Computed values

According to DFT-HSE06, the (11-1) facet of monoclinic LiCaMgSiN3 [C2/m] (terminated by CaN over LiMg, from the bulk band edges) has an IP of 3.58 eV.

According to r2SCAN with HSE06 band edges, a missing Sr atom in triclinic Sr4Zr3TiO12 [P-1] (Wyckoff position 2i (0.0, 0.48, 0.74), at the chemical potential limit that most favours the defect) (remark: further charges may be stable) has a formation energy with the Fermi level at midgap of 1.23 eV.

According to DFT-HSE06, a pair made of Be at the Si position and Al at the Si position in 4H-silicon carbide [P63mc] has a pairing energy for p-type limit, E_F = E_v (energy released on pairing) of 0.21 eV, a pairing energy for E_F = E_v + E_g/2 (energy released on pairing) of -0.83 eV, a pairing energy for n-type limit, E_F = E_c (energy released on pairing) of -0.95 eV and a pairing energy for neutral pair from neutral constituents (energy released on pairing) of 0.21 eV.

According to DFT-HSE06, interstitial Al in Al2(CN2)3 [R-3c] has a (3+/+) charge transition level above the VBM of 2.17 eV, a (3+/+) charge transition level below the CBM of 2.00 eV, a (+/-) charge transition level above the VBM of 2.96 eV, a (+/-) charge transition level below the CBM of 1.22 eV, a (-/3-) charge transition level above the VBM of 3.74 eV and a (-/3-) charge transition level below the CBM of 0.43 eV.